Computed values

| compound | system | method | remark | (+/0) donor level above the valence band [eV] |
|---|---|---|---|---|
| one Ga atom dissolved in the fluorosilicate dielectric (SiOF) with 7% F | cell average, taking the minimum-energy configuration from each cell | PBEsol on r2SCAN geometries | not checked against measurements; the glass is a bond-switching model | 4.77 |